Formula; Space group; System; Theory; Remark; Result
AgZn4; I4/mmm; -; PBEsol; -; lowest zone-centre optic mode frequency (negative when imaginary) 61.76 cm⁻¹
RuIr5 intermetallic; Cmmm, orthorhombic; (100) face, 7.6 Å film; r2SCAN+SOC; doubtful: it includes the strain energy of another functional's geometry; specific surface energy 3.2 J/m^2